Simulation summary

α-cristobalite SiO₂(101) slab bearing 4.9 single silanols (≡Si-OH) per square nanometer of surface, band of the Si-O stretch of OH bonded to Si (mixed with the motion of the slab's own bonds; the higher in wavenumber of 2 such; one mode per cell) at the reacting site after the step O-HfI3* + H2S → O-HfI2(SH)* + HI (earlier: HfI4 binds at O-H and loses I as HI), 1.6 nm² supercell by PBEsol (remark: not checked against measurements; the product may have lower forms) → integrated IR absorption intensity per cell, polarised along the surface normal 0.2 km/mol